DFT results

r2SCAN with a full core hole gives an O atom (neighbours Ga at 1.88 Å (which has 4 O), Zn at 1.96 Å (4 O), In at 2.40 Å (6 O), In at 2.41 Å (6 O)) in low-density amorphous structure of InGaZnO4 at 5.53 grams per cubic centimetre (defect-free quenched configuration #3, spectral broadening 1 eV, measured ZnO peak used as the energy calibration standard) (remark: not checked against measurements; a learned potential made the glass) an O K-edge absorption cross section at the 1st of 2 peaks of 1.04 Mb and a peak absorption cross section at the oxygen K edge (2nd peak out of 2) of 0.82 Mb.